| Crystal | Space group | Case | Functional | Remark | E_form [eV] |
|---|---|---|---|---|---|
| In5Te6 | C2/m | neutral Te vacancy (site 2 of 2), 33-atom cell, In-rich | r2SCAN+SOC | doubtful: it includes the strain energy of another functional's geometry | 0.86 |
| GaAg6Au5 | C2/m, monoclinic | neutral missing gold atom (next to 6 Ag and 6 Au), 36-atom cell, from the pure elements | PET-MAD-S 1.6 (machine-learned potential) | - | 0.83 |
| ordered PbCdS1.5Te0.5 | P1, triclinic | neutral cadmium-on-lead antisite defect (next to 5 S and 1 Te), 32-atom cell, from the pure elements | r2SCAN+rVV10 | - | -0.02 |
| Hf3Ge | P1, triclinic | neutral interstitial germanium, 32-atom cell, Ge-rich | r2SCAN | - | 1.05 |
| AlGa5Sb6 | Pmm2, orthorhombic | neutral hydrogen in an interstitial position, 24-atom cell, from the pure elements | mBEEF | doubtful: it includes the strain energy of another functional's geometry | 1.72 |
| SnAl3Nb12 | Pmmm, orthorhombic | neutral missing niobium atom (site 3 of 5), 32-atom cell, from the pure elements | r2SCAN+SOC | doubtful: it includes the strain energy of another functional's geometry | 2.49 |
| InPtMg2Sr | I4mm, tetragonal | neutral magnesium-on-platinum antisite defect, 25-atom cell, from the pure elements | PBEsol | - | 2.11 |
| WIr2Co | Amm2 | neutral Co-on-Ir antisite (site 2 of 3), 32-atom cell, from the pure elements | PBEsol | - | 0.50 |
| ZrHf2ScN4 | P2/m, monoclinic | neutral missing hafnium atom (site 1 of 2), 32-atom cell, from the pure elements | HSE06 | doubtful: it includes the strain energy of another functional's geometry | 2.85 |
| Al5InBa5 | P-6m2, hexagonal | neutral hydrogen in an interstitial position, 33-atom cell, from the pure elements | mBEEF | doubtful: it includes the strain energy of another functional's geometry | -0.45 |
| WCrB | Immm | neutral W vacancy, 30-atom cell, from the pure elements | r2SCAN | - | 4.06 |
| Hf3Ir2Au3 | P-62m | neutral Hf-on-Ir antisite, 24-atom cell, from the pure elements | optB86b-vdW | doubtful: it includes the strain energy of another functional's geometry | 3.23 |